- Cu3Pt (space group Pm-3m), Ir_Pt, 1/8 substitution: DFT-PBE substitutional energy 1.16 eV
- ZrSiC2 (space group P3m1), P substituting for C (site 6 of 6), 1 in 18: DFT-PBE (remark: doubtful: it includes the strain energy of another functional's geometry) substitutional energy -0.90 eV
- AsGa2N (space group R3m), C_N, 1/7 substitution: PET-MAD-S 1.6 (machine-learned potential) substitutional energy 1.15 eV
- CNNbW (space group Pmm2), Zr_W, (010) biaxial strain ε∥ = -4.5% (ordered-cell indexing), 1 of 8 sublattice sites: SevenNet-0 (machine-learned potential) substitutional energy -1.75 eV
- LaSi8Sr3 (space group R32), As_Si (site 1 of 2), 1/16 substitution: optB88-vdW (remark: doubtful: it includes the strain energy of another functional's geometry) substitutional energy -0.26 eV
- N3PTi (space group Amm2), C_N (next to 1 P), 1/18 substitution: DFT-r2SCAN (remark: doubtful: it includes the strain energy of another functional's geometry) substitutional energy 3.63 eV
- Ge, Sb_Ge, 1/32 substitution: DFT-PBEsol substitutional energy 0.85 eV
- chalcopyrite CuGaSe2 (space group I-42d), Ag substituting for Cu, 1 in 8: DFT-PBEsol substitutional energy 0.32 eV
- AlMg3Pt2 (space group Fd-3m), Au_Pt, 1/8 substitution: DFT-PBEsol substitutional energy 0.87 eV
- SSeW (space group P-1), Bi_Se (site 1 of 2), 1/8 substitution: DFT-r2SCAN (remark: doubtful: it includes the strain energy of another functional's geometry) substitutional energy 2.50 eV
- ilmenite-type AsLiO3, N_O, 1/24 substitution: DFT-r2SCAN (remark: doubtful: it includes the strain energy of another functional's geometry) substitutional energy 4.60 eV
- Ge2Sc2Te5 (space group P-3m1), Zn_Sc, 1/8 substitution: optB88-vdW (remark: doubtful: it includes the strain energy of another functional's geometry) substitutional energy 2.81 eV
- CuAu-ordered Ga2SbAs (space group P-4m2), Se substituting for Sb, 1 in 8: DFT-PBE (remark: doubtful) substitutional energy -0.33 eV
- ordered Sn0.4Si0.6C (space group R3m), B_Si (site 2 of 3), 1/9 substitution: DFT-PBEsol substitutional energy 2.59 eV
- C3Nb2Ta (space group P-3m1), Ti_Nb, 1/8 substitution: DFT-PBE (remark: doubtful: it includes the strain energy of another functional's geometry) substitutional energy -0.72 eV
- ScGe2SbSe5, Cd substituting for Sb in a sheet, 1 in 4: PET-OMAD-S (machine-learned potential) substitutional energy -0.74 eV
- ordered InP0.5As0.5 (space group R3m), Pb_In (next to 3 As and 1 P), biaxially strained by +3% in the (0001) plane ({111} in cubic notation), substituted fraction 1/14: DFT-PBE (remark: doubtful) substitutional energy 0.86 eV
- 2H-MoS2 (space group P63/mmc), W_Mo, (0001)-oriented, in-plane biaxial strain of +1.5%, 1 of 8 sites doped: vdW-DF2 (remark: doubtful: it relaxed to a cell whose proportions differ from the given one's by over 8%) substitutional energy 0.23 eV
- NW (space group P63mc), B_N, 1/18 substitution: DFT-PBEsol substitutional energy 1.44 eV
- Cu2Na (space group Fd-3m), Pb_Na, 1/8 substitution: DFT-r2SCAN (remark: doubtful) substitutional energy -0.16 eV
- AlGaInP3 (space group Imm2), Ge_P (next to 2 Al and 2 In), 1/15 substitution: DFT-PBEsol substitutional energy 1.88 eV
- S3Sb2, Ti_Sb (3-fold site) in a sheet, 1/12 substitution: MACE-MPA-0 (machine-learned potential) substitutional energy -2.18 eV
- Ni, Cu_Ni, 1/27 substitution: DFT-PBE substitutional energy 0.18 eV
- HfSnSi2O8 (space group I-4m2), Ga substituting for Si (site 1 of 2), 1 in 6: MACE-MPA-0 (machine-learned potential) substitutional energy 4.39 eV
- C2MoSi (space group P3m1), Sb_Si (site 2 of 2), 1/8 substitution: DFT-PBEsol substitutional energy 2.83 eV
- Al2AsB2N2P (space group P-6m2), Te_P, 1/4 substitution: SevenNet-0+D3(BJ) (machine-learned potential) substitutional energy 2.30 eV
- AgLi2Sb (space group Cmcm), Bi_Sb, 1/8 substitution: DFT-r2SCAN (remark: doubtful: it includes the strain energy of another functional's geometry) substitutional energy 0.42 eV
- B2NP (space group P3m1), Ge_P, 1/9 substitution: DFT-PBEsol substitutional energy 2.22 eV
- ordered Ba0.5Ca1.5ZnN2 (space group Amm2), O_N (site 2 of 4), 1/12 substitution: DFT (LDA) (remark: doubtful: it includes the strain energy of another functional's geometry) substitutional energy -2.77 eV
- zinc-blende CSi, In_Si, 1/16 substitution: DFT-PBE (remark: doubtful: it includes the strain energy of another functional's geometry) substitutional energy 4.16 eV
- CaMo2O8Pb (space group I-4), Ta_Mo (site 1 of 2), 1/4 substitution: r2SCAN+rVV10 substitutional energy -0.93 eV
- ordered Ga0.5Al1.5O3 (space group R3), Sn_Al (site 1 of 3), 1/12 substitution: DFT-PBEsol substitutional energy 6.65 eV